{"compound": "an N dangling bond (backed by two Ga and one Al) near the interface of Si3N4 on the polar faces of Al0.25Ga0.75N", "system": "1.0 Å into the Al0.25Ga0.75N from interface 2, the N face, (000-1), of Al0.25Ga0.75N against Si3N4, total charge 0, reaction: N-H + H′2 → N-H′ + HH′", "method": "RPBE", "remark": "one path at one site in one model; an end point may not be fully relaxed; the path dips below its end; not checked against measurements", "energy of the final state relative to the initial state [eV]": 0.00}
{"compound": "amorphous SiO2 with 4.1 OH per 100 Å² of surface", "system": "reaction O-[C5H15N2Si]* + Hf(NMe2)4 → O-Hf(NMe2)3* + [C5H15N2Si]NMe2 (Hf(NMe2)4 = tetrakis(dimethylamido)hafnium) at a full inhibitor layer of tris(dimethylamino)(methyl)silane (bound by SiMe(NMe2)3 + H* → SiC5H15N2* + C2H7N; 1.4 per nm²), less one molecule per cell,, 1.45 nm² surface unit cell", "method": "r2SCAN+rVV10", "remark": "one patch of a glass that a learned potential made; the slab has a lower form", "QTAIM charge of the reacting O atom at the transition state [e]": -1.69, "QTAIM charge of the reacting Si atom at the transition state [e]": 3.15, "QTAIM charge of the reacting Hf atom at the transition state [e]": 2.43, "QTAIM charge of the reacting N atom at the transition state [e]": -1.24}
{"compound": "bare monoclinic HfO2(-111)", "system": "ordered monolayer of the phosphonic acid C11H26NO3P (R-PO(OH)2 → RPO3H* + H*, R = 11-aminoundecyl, H* on a surface anion)", "method": "r2SCAN+rVV10 on rev-vdW-DF2 geometries", "remark": "not checked against measurements; a small difference, which magnifies errors; at one density or more, a proton has passed between the heads, so the equation gives their average form; at one density or more, protons moved, so the layer isn't quite the equation's product", "reaction energy ΔE_r per molecule inserted into the monolayer (from 2.29 to 4.58 molecules/nm², negative if downhill) [eV]": -2.9}
{"compound": "reaction RhCl(PF3)2* + Si* → Rh(PF3)2* + SiCl* on Si-terminated MnP-type RhSi(011) (axes b < a < c)", "method": "harmonic transition-state theory on r2SCAN+rVV10//rev-vdW-DF2", "remark": "the same calculation in rev-vdW-DF2 missed its lab check on barriers", "log10 of the site-normalized backward rate constant in s⁻¹ at unit coverages, 300 °C": 6.6}
{"compound": "diffusion of the Al self-interstitial along the coincidence interface of IrAl(110) with Ta-terminated WC-type TaN(0001)", "system": "matched at 9:16 surface cells, rotated by 5.9°, TaN strained by -0.4% and -4.2%", "method": "GGA-PBEsol", "remark": "the same calculation in r2SCAN missed its lab check; an idealized interface", "segregation energy referenced to the identical defect in bulk IrAl (negative values favor segregation) [eV]": -3.99}
{"compound": "amorphous In-Ga-Zn oxide (In:Ga:Zn = 3:1:2)", "system": "O atom (bonded to 3 In and 1 Zn at 2.05 to 2.45 Å), defect-free, quenched sample 2", "method": "LAK on r2SCAN geometries", "remark": "such values missed their lab check; a learned potential made the glass", "¹⁷O quadrupolar coupling constant C_Q [MHz]": -2.37}
{"compound": "alpha-aluminium oxide", "space_group": "R-3c", "system": "Nb_Al defect, charge-state-specific ground-state geometry", "method": "DD-r2SCAN", "remark": "the supercell may bias an open shell's anisotropy; not checked against measurements", "gradient of formation energy against tensile biaxial strain, (001) plane, charge +1, p-type limit (E_F at VBM) [meV/%]": -185, "strain derivative of the defect formation energy for uniaxial stress along [100] (tensile strain positive), charge state +1, E_F at the VBM, minimum over defect orientations [meV/%]": -81, "strain coefficient of the formation energy (tension positive) for uniaxial loading along [100] with free lateral relaxation, most positive over orientations, charge +1, Fermi level at E_V [meV/%]": -48}
{"compound": "Co(MeCp)2 adsorbed on bare Cu(111)", "system": "coverage 1.14 per nm², intact", "method": "vdW-DF2", "remark": "the same calculation in r2SCAN+rVV10 missed its lab check", "ΔE_ads (negative means binding) [eV]": -0.94}
{"compound": "(Sc, Mo) co-doped monoclinic ZrO2 (P21/c) with 6.25% Sc and 3.12% Mo on the cation sites", "system": "zero stress, one Zr29Sc2MoO64 special quasirandom structure (SQS)", "method": "HSE", "remark": "not checked against measurements", "smallest pseudocubic lattice constant [Å]": 5.140, "middle pseudocubic lattice parameter [Å]": 5.185, "largest pseudocubic lattice parameter [Å]": 5.322}
{"compound": "amorphous In-Zn oxide (In:Zn = 1:1)", "system": "O atom (bonded to 1 In and 2 Zn; 2.88 Å from the defect) at interstitial H (charge +1; as a hydroxyl; nearest metals Zn at 2.5 Å, Zn at 2.5 Å, In at 2.8 Å, In at 2.9 Å and In at 3.1 Å)", "method": "HSE06 on r2SCAN geometries", "remark": "such values missed their lab check; a learned potential made the glass", "¹⁷O quadrupolar coupling constant C_Q [MHz]": 4.58}
{"compound": "bare Mo(110)", "system": "reaction MeSH → CH3S* + H* (by C-H scission; MeSH = methanethiol), 1.12 nm² cell", "method": "optB88-vdW//r2SCAN+rVV10", "remark": "r2SCAN+rVV10 missed its lab check on barriers", "energy barrier with respect to the adsorbed state [eV]": 0.79, "ΔE_TS (vs. separated reactants) [eV]": -0.78}
{"compound": "gas-phase ion-pair formation e⁻ + SiMe2I2 → SiMeI2⁺ + CH3⁻ + e⁻", "method": "CCSD(T)//ωB97X-D3(BJ)", "remark": "not checked against measurements", "thermodynamic threshold energy at 0 K [eV]": 10.66}
{"compound": "bare TiN(100)", "system": "reaction IiPr → C9H15N2* + H* (by C-H scission, on the surface's metal atoms; IiPr = 1,3-diisopropylimidazol-2-ylidene), 1.16 nm² cell", "method": "rev-vdW-DF2//r2SCAN+rVV10", "remark": "r2SCAN+rVV10 missed its lab check on barriers; crowded by its periodic images", "energy barrier with respect to the adsorbed state [eV]": 1.69}
{"compound": "cubic cobalt disilicide (CoSi2)", "space_group": "Fm-3m", "system": "free-standing (111) slab, 1.23 nm thick,, 12 atomic layers, Si termination top and bottom, bulk-truncated d_12(Si–Co) = 0.77 Å, ordered F adatoms (8.2 nm⁻²) on the top face only, 300 K, I ∥ [1-21]", "method": "r²SCAN", "remark": "not checked against measurements", "G_ball/W [G₀/nm]": 11.0, "specific ballistic conductance G_b/A [×10¹⁵ S/m²]": 0.694, "ballistic conductance per area normalized to the bulk value": 0.854, "σ/σ_bulk (same constant τ)": 0.695, "ballistic conductance normalized to the clean-film value in the same crystallographic direction": 0.815}
{"compound": "clean Mo(110) vs. amorphous SiO2 with 4.1 OH/nm²", "system": "initial uptake of tricarbonyl(trimethylenemethane)ruthenium after the inhibitor ethanol (100 Pa; a full layer wherever it stays), partial pressure of the precursor: 10 Pa", "method": "transition-state theory on r2SCAN+rVV10 (no better than guessing on published processes)", "remark": "this method missed its lab check on sticking probabilities; first steps on ideal surfaces, not a film's selectivity; one patch of a glass that a learned potential made; the reference surface relaxed to a lower form; the slab has a lower form; this approach missed its lab check on selectivity; uptake on Mo(110) is rough", "decadic logarithm of the uptake rate ratio r(Mo(110))/r(SiO2) at 150 °C": 3.1}
{"compound": "Ir3Ta", "space_group": "Pm-3m", "system": "coherent twin boundary on (111)", "method": "LDA on r2SCAN geometries", "remark": "not checked against measurements", "fault energy per unit area [mJ/m²]": -17.6}
{"compound": "CH3CH2NHCH3(ads) → CH3CHNHCH3(ads) + H(ads) on the Rh(111) surface", "method": "rev-vdW-DF2", "remark": "this method missed its lab check", "transition-state energy relative to the adsorbed reactant [eV]": 0.63, "saddle-point energy with respect to the gaseous reactant [eV]": -0.80}
{"compound": "wurtzite BeO with Zn on 33.3% of the cation sites", "system": "stress-free, one quasi-random Be32Zn16O48 cell", "method": "GGA-PBEsol", "remark": "not checked against measurements", "lattice parameter a [Å]": 2.871, "unit-cell parameter c [Å]": 4.659}
{"compound": "Si surface vacancy on CsCl-structured RuSi(210) with Si termination", "system": "most stable termination, unreconstructed", "method": "r²SCAN", "remark": "this method missed its lab check on pure metals' adatoms; this ideal face wouldn't be stable in equilibrium", "activation energy for migration along [001] [eV]": 1.02, "Q_∥ (E_f + E_m) for diffusion parallel to [001], stoichiometric crystal at 300 °C [eV]": 1.38, "migration energy E_m for motion across [001] [eV]": 2.15, "activation energy Q for diffusion transverse to [001], formation plus migration, at exact stoichiometry and 300 °C [eV]": 2.51}
{"compound": "otherwise bare Si(001)-(2×1)", "system": "reaction SiH2* → SiH* + H* (decomposition of an adsorbed fragment; the group's H moves to a surface Si atom that is two bonds from its site) bridging the two atoms of one dimer (Ge and Ge), surface cell area 2.36 nm²", "method": "r2SCAN+rVV10", "ΔE_ZPE of activation [eV]": -0.10}
{"compound": "free pair of neutral bromine and xenon atoms", "system": "lowest state found, E(AB) − E(A) − E(B)", "method": "scalar-relativistic LDA", "remark": "not checked against measurements", "interaction energy at a separation of 0.7 Å [eV]": 937.8, "interaction energy at a separation of 0.8 Å [eV]": 571.2, "interaction energy at a separation of 0.9 Å [eV]": 360.1, "interaction energy at a separation of 1 Å [eV]": 237.0, "interaction energy at a separation of 1.1 Å [eV]": 161.0, "interaction energy at a separation of 1.2 Å [eV]": 111.1}
{"compound": "hcp ruthenium metal", "system": "Ru-vacancy-assisted migration of Ru-site Mn, path: the lowest for long-range travel", "method": "GGA-PBEsol", "migration barrier [eV]": 2.04}
{"compound": "cubic carbon (C)", "space_group": "Fd-3m", "system": "C recoil, single 35.7 eV recoil along [-1 0.19 0] in a 184-atom cell at 0 K, 4-fold C coordination, launched 47° from the vector to a bonded neighbour, initial line of flight passing 0.7 Å from the C atom 3.5 Å ahead", "method": "r2SCAN molecular dynamics", "potential energy increase ΔU with respect to the ideal lattice after 25.63 fs [eV]": 27.09, "potential energy increase ΔU with respect to the ideal lattice after 36.48 fs [eV]": 26.91, "potential energy increase ΔU with respect to the ideal lattice after 54.87 fs [eV]": 28.27, "potential energy increase ΔU with respect to the ideal lattice after 81.53 fs [eV]": 26.23, "potential energy increase ΔU with respect to the ideal lattice after 122.29 fs [eV]": 26.79}
{"compound": "Ni substituting for Ti at the (011) twin boundary in C54 TiSi2", "system": "most stable site, one solute atom per 1.13 nm², with a the shortest axis and c the longest", "method": "r²SCAN", "closest Ni-Si separation at the solute atom [Å]": 2.48, "closest Ni-Ti separation at the solute atom [Å]": 3.14, "Bader charge of the Ni solute [e]": -0.08, "Voronoi polyhedral volume of the Ni solute atom [Å^3]": 15.2}